Calculated properties

an isolated pair of neutral Y and Cs atoms (lowest electronic state found, relative to the separate atoms) was studied in scalar-relativistic ωB97M-V (remark: not checked against measurements), where its interaction energy (1.4 Å apart) equals 68.68 eV, its interaction energy (1.5 Å apart) equals 48.68 eV, its interaction energy (1.6 Å apart) equals 34.84 eV, its interaction energy (1.8 Å apart) equals 18.03 eV, its interaction energy (2 Å apart) equals 9.153 eV and its interaction energy (2.2 Å apart) equals 4.557 eV.

a two-atom system of uncharged Be and Ar in free space (lowest electronic state found, relative to the separate atoms) was studied in scalar-relativistic LDA (remark: not checked against measurements), where its interaction energy (2.2 Å apart) equals 0.526 eV, its interaction energy (2.4 Å apart) equals 0.287 eV, its interaction energy (2.6 Å apart) equals 0.135 eV, its interaction energy (2.8 Å apart) equals 0.044 eV, its interaction energy (3 Å apart) equals -0.006 eV and its interaction energy (3.25 Å apart) equals -0.034 eV.

Within scalar-relativistic CCSD(T), a two-atom system of uncharged Al and Cd in free space (lowest electronic state found, relative to the separate atoms) (remark: not checked against measurements) is found to have an interaction energy (1.8 Å apart) of 4.590 eV, an interaction energy (2 Å apart) of 2.010 eV, an interaction energy (2.2 Å apart) of 0.718 eV, an interaction energy (2.4 Å apart) of 0.107 eV and an interaction energy (2.6 Å apart) of -0.148 eV.

Within scalar-relativistic PBE0, a two-atom system of uncharged Li and K in free space (lowest electronic state found, relative to the separate atoms) (remark: not checked against measurements) is found to have an interaction energy (2 Å apart) of 1.168 eV, an interaction energy (2.2 Å apart) of 0.568 eV, an interaction energy (2.4 Å apart) of 0.118 eV, an interaction energy (2.6 Å apart) of -0.209 eV and an interaction energy (2.8 Å apart) of -0.430 eV.

a two-atom system of uncharged Ti and Zr in free space (lowest electronic state found, relative to the separate atoms) was studied in scalar-relativistic r2SCAN (remark: not checked against measurements), where its interaction energy (0.25 Å apart) equals 9227.8 eV, its interaction energy (0.3 Å apart) equals 6110.9 eV, its interaction energy (0.35 Å apart) equals 4169.1 eV, its interaction energy (0.4 Å apart) equals 2870.0 eV, its interaction energy (0.45 Å apart) equals 2051.0 eV and its interaction energy (0.5 Å apart) equals 1510.3 eV.

Within scalar-relativistic MP2, a two-atom system of uncharged Co and Pd in free space (lowest electronic state found, relative to the separate atoms) (remark: not checked against measurements) is found to have an interaction energy (0.7 Å apart) of 559.9 eV, an interaction energy (0.8 Å apart) of 321.7 eV, an interaction energy (0.9 Å apart) of 192.6 eV, an interaction energy (1 Å apart) of 117.7 eV, an interaction energy (1.1 Å apart) of 72.13 eV and an interaction energy (1.2 Å apart) of 44.15 eV.

Within scalar-relativistic MP2, a two-atom system of uncharged Br and Cd in free space (lowest electronic state found, relative to the separate atoms) (remark: not checked against measurements) is found to have an interaction energy (1 Å apart) of 191.7 eV, an interaction energy (1.1 Å apart) of 120.4 eV, an interaction energy (1.2 Å apart) of 77.20 eV, an interaction energy (1.3 Å apart) of 50.11 eV, an interaction energy (1.4 Å apart) of 32.58 eV and an interaction energy (1.5 Å apart) of 20.96 eV.

Within scalar-relativistic r2SCAN, a two-atom system of uncharged Kr and In in free space (lowest electronic state found, relative to the separate atoms) (remark: not checked against measurements) is found to have an interaction energy (1.3 Å apart) of 63.63 eV, an interaction energy (1.4 Å apart) of 44.12 eV, an interaction energy (1.5 Å apart) of 30.79 eV, an interaction energy (1.6 Å apart) of 21.58 eV, an interaction energy (1.8 Å apart) of 10.72 eV and an interaction energy (2 Å apart) of 5.393 eV.

Within scalar-relativistic LDA, an isolated pair of neutral Al and S atoms (lowest electronic state found, relative to the separate atoms) (remark: not checked against measurements) is found to have an interaction energy (0.4 Å apart) of 1011.2 eV, an interaction energy (0.45 Å apart) of 764.0 eV, an interaction energy (0.5 Å apart) of 562.6 eV, an interaction energy (0.6 Å apart) of 317.0 eV, an interaction energy (0.7 Å apart) of 190.3 eV and an interaction energy (0.8 Å apart) of 120.8 eV.

a two-atom system of uncharged N and Cs in free space (lowest electronic state found, relative to the separate atoms) was studied in scalar-relativistic PBE0 (remark: not checked against measurements), where its interaction energy (0.2 Å apart) equals 7100.8 eV, its interaction energy (0.25 Å apart) equals 4382.0 eV, its interaction energy (0.3 Å apart) equals 2890.5 eV, its interaction energy (0.35 Å apart) equals 2014.4 eV, its interaction energy (0.4 Å apart) equals 1452.6 eV and its interaction energy (0.45 Å apart) equals 1063.1 eV.

a two-atom system of uncharged Ne and Cd in free space (lowest electronic state found, relative to the separate atoms) was studied in scalar-relativistic LDA (remark: not checked against measurements), where its interaction energy (3 Å apart) equals -0.018 eV.

Within scalar-relativistic Hartree-Fock, a two-atom system of uncharged Ru and Rh in free space (lowest electronic state found, relative to the separate atoms) (remark: not checked against measurements) is found to have an interaction energy (0.7 Å apart) of 951.4 eV, an interaction energy (0.8 Å apart) of 548.3 eV, an interaction energy (0.9 Å apart) of 320.7 eV, an interaction energy (1 Å apart) of 191.9 eV, an interaction energy (1.1 Å apart) of 116.5 eV and an interaction energy (1.2 Å apart) of 71.27 eV.